DFT results

rhombohedral KNbO3 (R3m), +0.75% uniaxial strain along [1-100] | r²SCAN (remark: doubtful: the cells may differ in a second way, such as a distortion that only some of them made, so their differences needn't come from the stated change) | total (electronic + ionic) dielectric constant 33.6; vs experimental value: unstrained KNbO3 (perovskite, Amm2): static permittivity = 700 (298 K)
LiMg2AlSe4 (#82) | GGA-PBEsol | total (electronic + ionic) dielectric constant 7.4
ZnAl2SeTe3 (#1), -2.25% uniaxial strain along [001] | r²SCAN | total (electronic + ionic) dielectric constant 9.4
Mg4SbPN6 (#8) | r²SCAN | total (electronic + ionic) dielectric constant 8.9